| crystal | space group | system | theory | remark | work function [eV] |
|---|---|---|---|---|---|
| Mn3B4(100) surface | Immm, No. 71 | slab thickness = 5.8 Å | r2SCAN | doubtful | 4.48 |
| HfTiNi2 | P21/m | (010) surface, 9.9 Å film | HISS | - | 4.06 |
| Pt4ZnAl3(100) surface | I4/mmm, No. 139 | slab thickness = 8.0 Å | r2SCAN+SOC | - | 4.76 |
| ErMn2Ge2(100) surface | I4/mmm, No. 139 | slab thickness = 3.9 Å | r2SCAN | doubtful | 4.00 |
| Co2Pd2Ni(11-20) surface | R3m, No. 160 | slab thickness = 6.5 Å | HSE12s | doubtful: the run may have ended in a false, metastable or unconverged electronic or spin state | 4.29 |
| CaIrIn2(010) surface | Cmcm, No. 63 | slab thickness = 10.4 Å | HSE06 | - | 2.70 |
| Y5Bi4S | I4/m | (001) surface, 9.2 Å film | r2SCAN | - | 3.45 |
| Pt3AgCu8 | - | film, in (001) orientation,, thickness ≈ 13 Å, indexed as {111} in the underlying cubic cell | r2SCAN | - | 4.85 |
| CrB-type ScGa(100) surface | - | slab thickness = 11.9 Å | PBEsol | - | 3.61 |
| V3Cr(010) surface | Immm, No. 71 | slab thickness = 6.2 Å | PBEsol | - | 4.91 |
| MgZr6Bi2 | P-62m | (10-10) surface, 13.5 Å film | r2SCAN+SOC | - | 3.47 |
| TaNbInC(11-20) surface | P-6m2, No. 187 | slab thickness = 6.3 Å | r2SCAN+SOC | - | 3.81 |
| Li3PrSb2(10-10) surface | P-3m1, No. 164 | slab thickness = 7.9 Å | PBEsol | - | 3.64 |
| MgZrPdCu(110) surface | F-43m, No. 216 | slab thickness = 11.3 Å | HSE06 | - | 3.66 |
| Ti3RuPd4(110) surface | P4/mmm, No. 123 | slab thickness = 4.5 Å | r2SCAN | - | 4.33 |
| Sc4HfNi5 | P4/mmm | (101) surface, 9.2 Å film | r2SCAN | - | 3.70 |